Calculated properties

r²SCAN+rVV10 with HSE06 band edges gives I4/mmm TiAl3(112) on R3c LiNbO3(11-20) (remark: this method failed a lab check: a barrier's change between two metals on one substrate) a ΦBn of 0.731 eV and a ΦBp of 4.30 eV.

r²SCAN+rVV10 with HSE06 band edges gives P6/mmm ThNi2(10-10) on P42/mnm GeO2(100) (remark: this method failed a lab check: a barrier's change between two metals on one substrate) a ΦBn of -0.0863 eV and a ΦBp of 3.84 eV.

r²SCAN+rVV10 with HSE06 band edges gives the Ru(11-20)/single-layer TiS3 contact (remark: the sheet didn't stay whole; this method failed a lab check: a barrier's change between two contacts, against spectra) a ΦBn of 0.0715 eV and a ΦBp of 1.04 eV.

r²SCAN+rVV10 with HSE06 band edges predicts that the P63mc MoN(10-10)/Pca21 Bi2MoO6(110) interface (remark: this method failed a lab check: a barrier's change between two metals on one substrate) has a ΦBn of 0.446 eV and a ΦBp of 2.60 eV.

r²SCAN+rVV10 with HSE06 band edges predicts that the Pm-3m TiRu(100)/Fm-3m K2PtCl6(100) interface (remark: this method failed a lab check: a barrier's change between two metals on one substrate) has a ΦBn of 0.200 eV and a ΦBp of 2.72 eV.

r²SCAN+rVV10 with HSE06 band edges gives the Fm-3m Pt(100)/Pnnm OsP2(101) interface (remark: this method failed a lab check: a barrier's change between two metals on one substrate) a ΦBn of 0.863 eV and a ΦBp of 0.514 eV.

r²SCAN+rVV10 with HSE06 band edges predicts that the I4/mcm Zr2Si(101)/I-4 ZnGa2Se4(100) interface (remark: this method failed a lab check: a barrier's change between two metals on one substrate) has a ΦBn of 0.969 eV and a ΦBp of 1.46 eV.

r²SCAN+rVV10 with HSE06 band edges gives Pnma PtSi(101) on P63/mmc LaSeF(10-12), fit 2 (remark: this method failed a lab check: a barrier's change between two metals on one substrate) a ΦBn of 0.603 eV and a ΦBp of 1.84 eV.

r²SCAN+rVV10 with HSE06 band edges predicts that the I41/amd Mo2N(001)/I-42d SiO2(001) interface (remark: this method failed a lab check: a barrier's change between two metals on one substrate) has a ΦBn of 3.01 eV and a ΦBp of 4.81 eV.

r²SCAN with hybrid band edges predicts that the a-Al0.8P0.2O1.7–GaN interface (remark: a learned potential made the glass; this method failed a lab check: barrier for electrons) has an electron injection barrier of 3.42 eV.

r²SCAN+rVV10 with HSE06 band edges gives the Fm-3m Au(111)/P2/c Lu2WO6(100) interface (remark: this method failed a lab check: a barrier's change between two metals on one substrate) a ΦBn of 1.74 eV and a ΦBp of 3.01 eV.

r²SCAN+rVV10 with HSE06 band edges gives the P-3m1 SiTe2(0001)/I-42d CdSnP2(101) interface (remark: this method failed a lab check: a barrier's change between two metals on one substrate) a ΦBn of 0.894 eV and a ΦBp of 0.305 eV.